First-principles data

| Crystal | Symmetry | Case | Method | Remark | Ionisation energy [eV] |
|---|---|---|---|---|---|
| tetragonal Rb3BrI2 | P4/mmm | (110) surface plane, 9.1 Å film | vdW-DF-C09 | - | 4.71 |
| orthorhombic Ta2O5 (tantalum(V) oxide) | Pmmn | (010) surface plane, 13.0 Å film | DFT (LDA) | - | 5.78 |
| orthorhombic CsCNS | Pnma | (100) surface plane, 4.0 Å film | PBE0@PBE | - | 6.98 |
| ZnO (zinc(II) oxide) | - | film with its surfaces parallel to the (110) planes, about 10 Å thick, with Cd for the outermost Zn | DFT-PBE | - | 5.27 |
| orthorhombic gallium aluminum nitride (GaAlN2) | Pmn21 | (100) surface plane, 4.8 Å film | DFT-PBE | - | 5.45 |
| rhombohedral In2CS | R3m | (11-20) surface plane, 7.6 Å film | rSCAN | - | 5.12 |
| trigonal barium sodium sulfide (BaNa2S2) | P-3m1 | (11-20) surface plane, 6.8 Å film | DFT-PBE | - | 4.14 |
| In2SeS | Cm | sheet, 2 layers | PBE0@PBE | doubtful | 6.52 |
| A-type scandium(III) oxide | - | (0001) surface plane, 11.1 Å film | PW91 | - | 7.04 |
| Cs2FI | P4/mbm | (100) surface, 8.7 Å film | DFT-PBEsol | - | 3.44 |
| Sb4SeTe5 | Cm | (010) surface, 4.2 Å film | DFT-PBEsol | - | 4.85 |
| tetragonal rubidium potassium chloride (RbKCl2) | P4/mmm | (110) surface plane, 12.5 Å film | DFT-PBEsol | - | 6.05 |